Simulation summary

reaction Ru(EtCp)2* → Ru(EtCp)* + (EtCp)* on Ru(0001) precovered with 10.1 H per nm², A = 1.59 nm²
functional: harmonic transition-state theory on rev-vdW-DF2
remark: this method missed its lab check on clean surfaces' barriers; the search may have missed a lower arrangement of the layer; any barrier to entering the layer is left out; DFT didn't follow the whole path; may be too fast, as any rise to the separated fragments isn't counted
log10 of the reaction probability per collision from the gas (300 °C, if the layer doesn't block it): -6.0

surface reaction Si2H6_ads → SiH3SiH2_ads + H_ads on Mo(110) with 8.9 × 10¹⁴ cm⁻² of preadsorbed Cl, A = 1.12 nm²
functional: harmonic transition-state theory on r2SCAN+rVV10//rev-vdW-DF2
remark: the same calculation in rev-vdW-DF2 missed its lab check on clean surfaces' barriers; the layer rearranges into a higher form than its reference, and a lower one may exist; the barrier may be far too high, as the top wasn't joined to the reactant; getting through the layer probably has a higher barrier; no saddle, as the path falls straight to the products
log10 of the reaction probability per collision from the gas (300 °C, if the layer doesn't block it): -6.2